| Crystal | Symmetry | Case | Theory | Remark | Rigid ΔW_sep per Zn atom (doped minus pure crystal) [eV] | Peak tensile stress in unrelaxed cleavage [GPa] | Peak traction change Δσ_max/σ_max,0 relative to the pure crystal [%] |
|---|---|---|---|---|---|---|---|
| Ir | Fm-3m | cleavage fracture on a (111) plane decorated with Zn_Ir substitutional defects, Zn areal density 3.91 nm⁻², i.e. 1 per 4 in-plane primitive cells, uncharged cell, interlayer spacing 2.22 Å at the cut | DFT-r2SCAN | not checked against measurements | -0.17 | 40.1 | -5.6 |